First-principles data

We ran PBEsol ΔSCF on r2SCAN+rVV10 geometries on a C atom (bonded to 3 H and O; one of 3 alike) of gaseous trimethoxyphosphine (P(OMe)3) (one molecule in free space) and found that its C 1s CEBE (vs. vacuum, calibrated to one measured line) is 292.29 eV and its ΔE_B(C 1s) relative to C bound to 4 H in CH4(g) is 1.45 eV.

When the gas-phase dissociation Ru(OH)3⁻ → Ru(OH)2⁻ + OH is calculated with ωB97M-V//ωB97X-D3(BJ) (remark: not checked against measurements; a ground state's spin is unsure), the ΔE of dissociation at 0 K is 2.84 eV.

When a surface O atom (bonded to Si, and to Hf of the adsorbate; 0.2 Å below the adsorbate-free surface's top heavy atom; one of 3 alike) beside the adsorbed product of the step O-H* + (O)2Hf(NEtMe)2* → (O)3Hf(NEtMe)* + HNEtMe (earlier: Hf(NEtMe)4 binds at O-H and loses NEtMe as HNEtMe, then the grafted group loses NEtMe as HNEtMe to another O-H) on amorphous SiO2 surface at a coverage of 4.1 OH per nm² (surface concentration Γ = 0.69 nm⁻²) is calculated with HSE06 ΔSCF on r2SCAN+rVV10 geometries (remark: its lab check passed, but had no case like this; one small patch, and a learned potential made the glass; the surface is metastable, as it has a lower form; the product may have lower forms), the O 1s XPS binding energy referred to the vacuum level of the surface before adsorption and calibrated to a single measured peak is 536.96 eV and the O 1s relative binding energy (substrate line set to zero) is -1.21 eV.

When a single gas-phase pair of neutral Te and Hg atoms (lowest-energy state found, with respect to the isolated atoms) is calculated with scalar-relativistic CCSD(T) (remark: not checked against measurements), the interaction potential at an internuclear distance of 0.9 Å is 562.5 eV, the interaction potential at an internuclear distance of 1 Å is 357.8 eV, the interaction potential at an internuclear distance of 1.1 Å is 227.9 eV, the interaction potential at an internuclear distance of 1.2 Å is 145.8 eV, the interaction potential at an internuclear distance of 1.3 Å is 93.90 eV and the interaction potential at an internuclear distance of 1.4 Å is 60.78 eV.

We ran r²SCAN on an In atom (bonded to 4 O; to 5 O without the defect; 3.78 Å from the defect) at an O vacancy holding one H (charge -1; as H on metal; the missing O was bonded to 1 In, 1 Ga and 2 Zn; nearest metals Ga at 1.7 Å, Zn at 1.9 Å, In at 2.4 Å, Zn at 2.5 Å and Ga at 3.5 Å) in a-InGaZnO4 (cooling rate 3 K/ps) (remark: such values missed their lab check, which had only other elements; a learned potential made the glass; it may ionize in a larger cell; metals trap two of the electrons, and in HSE06 such forms are almost never as stable as charge +1) and found that its ¹¹⁵In C_Q is 191 MHz and its quadrupolar asymmetry parameter η_Q is 0.17.

We ran r2SCAN+rVV10 on anatase TiO2 with 7 Ge for Ti in 8 formula units (one quasi-random cell, stress-free, space group P-42m, the ideal anatase cell's axes a ≤ b) (remark: not checked against measurements) and found that its unit-cell edge length a is 3.708 angstrom, its length of lattice vector b is 3.708 angstrom, its unit-cell edge length c is 9.132 angstrom and its V_cell/Z is 31.39 Å^3.

When an isolated pair of neutral Ca and Ru atoms (lowest electronic state found, relative to the separate atoms) is calculated with scalar-relativistic MP2 (remark: not checked against measurements), the interaction potential at an internuclear distance of 0.3 Å is 6152.3 eV, the interaction potential at an internuclear distance of 0.35 Å is 4187.0 eV, the interaction potential at an internuclear distance of 0.4 Å is 2906.8 eV, the interaction potential at an internuclear distance of 0.45 Å is 2088.1 eV, the interaction potential at an internuclear distance of 0.5 Å is 1539.3 eV and the interaction potential at an internuclear distance of 0.6 Å is 885.3 eV.

When the reactant-complex minimum on the gas-phase potential energy surface for the silylation RhCl(PF3)2 + SiH2Cl2 → Rh(SiHCl2)(PF3)2 + HCl (multiplicity = 1) is calculated with ωB97X-D3(BJ), the H-Cl bond distance (bond that forms during the reaction) is 2.84 angstrom and the hydrogen-chlorine bond order from Mayer analysis for the bond that the reaction forms is 0.00.

When an In atom (bonded to 5 O; 2.80 Å from the defect) at interstitial H (charge -1; as H on metal; nearest metals In at 1.9 Å, In at 2.0 Å, In at 2.8 Å, In at 2.8 Å and In at 3.1 Å) in amorphous In2O3 is calculated with r²SCAN (remark: such values missed their lab check, which had only other elements; a learned potential made the glass; usually not the lowest form at this charge; includes a lasting rearrangement of the glass), the ¹¹⁵In C_Q is 336 MHz and the quadrupolar asymmetry parameter η_Q is 0.60.

We ran transition-state theory on HSE06-D3(BJ)//r2SCAN+rVV10 on SiH4 adsorbed on H-terminated Si(110) (one H per top-layer Si atom) (cell footprint 1.25 nm², gas pressure set to 10 Pa) (remark: not checked against measurements) and found that its log10 θ_eq of the intact molecule at 250 °C, neglecting reactions is -7.8.

When a Zn atom (neighbours O at 1.95, 1.96, 1.98 and 2.12 Å; nearest metal Zn at 2.75 Å; 2.27 Å from the defect) at an O vacancy (charge +1; the missing O was bonded to 1 Ga and 3 Zn; nearest metals Ga at 1.8 Å, Zn at 2.3 Å, Zn at 2.3 Å, Zn at 2.4 Å and Zn at 3.5 Å) in non-crystalline Ga-Zn oxide of metal composition Ga:Zn = 1:5 is calculated with HSE06 on r2SCAN geometries (remark: not checked against measurements; a learned potential made the glass; the isotropic part lacks core polarization; this form is never the stable one in HSE06), the Fermi contact term a_iso for ⁶⁷Zn is -1.5 MHz, the ⁶⁷Zn hyperfine coupling A_xx (smallest-magnitude principal value) is 1.4 MHz, the intermediate-magnitude ⁶⁷Zn A-tensor principal component is -2.3 MHz and the ⁶⁷Zn hyperfine tensor eigenvalue of greatest magnitude is -3.5 MHz.

When the gas-phase electron-impact dissociative ionization SbFBr + e⁻ → Br⁺ + SbF + 2e⁻ is calculated with ωB97M-V//ωB97X-D3(BJ) (remark: not checked against measurements), the 0 K thermochemical threshold energy is 14.43 eV.

When conversion of surface-bound cyclo[CCCH2CH2CHCHCH2CH2] to cyclo[CCCH2CH2CHCHCH2CH] by O adatoms, with OH* as co-product, on Ru(0001) is calculated with harmonic transition-state theory on r2SCAN+rVV10//rev-vdW-DF2 (remark: the same calculation in rev-vdW-DF2 missed its lab check on barriers), the log10 of the forward reaction rate per site in s⁻¹ at unit coverages and 200 °C is -2.4, the log10 of the forward reaction rate per site in s⁻¹ at unit coverages and 300 °C is 0.3, the log10 of the forward reaction rate per site in s⁻¹ at unit coverages and 400 °C is 2.2 and the log10 of the reverse rate coefficient in s⁻¹ per surface site at 300 °C, for unit coverages of the reacting species is 3.5.

We ran DD-PBE0 on r2SCAN geometries on an interstitial Mo solute atom in hydrogen-containing amorphous silicon nitride (SiN:H, 20% H) (charge +4, Fermi level at the gap centre, ⟨lowest-energy site⟩ averaged over the simulation cells) (remark: not checked against measurements; the glass is a bond-switching model; charge or spin leaves the guest in some cells) and found that its insertion energy relative to an isolated Mo atom is 2.40 eV.

We ran r2SCAN+rVV10 on one Sb atom on free-standing monolayer 1H-MoTe2 with O in place of one Te of the upper face (at the transition state for passing through) and found that its signed height from the midplane of the layer, positive above is -1.70 angstrom, its Q_B(Sb) is 0.24 e, its μ_Sb (Hirshfeld) is 0.00 Bohr magnetons, its spin moment of the whole cell (N↑ − N↓) is 1 Bohr magnetons, its nearest-neighbour Sb–Mo distance is 2.62 angstrom and its nearest-neighbour Sb–Te distance is 2.67 angstrom.

When interstitial H near the interface of SiO2 on Si0.75Ge0.25(110) strained to Si (0.1 Å into the Si0.75Ge0.25 from interface 2, bonded to 1 O at charge +1, bonded to 1 Si at charge -1) is calculated with HISS (remark: one site in one model; a metastable level in HSE06; its depth differs with its charge; the same calculation in HSE06 missed its lab check), the thermodynamic charge transition level ε(+1/0) referenced to the Si0.75Ge0.25 valence band maximum is 1.10 eV.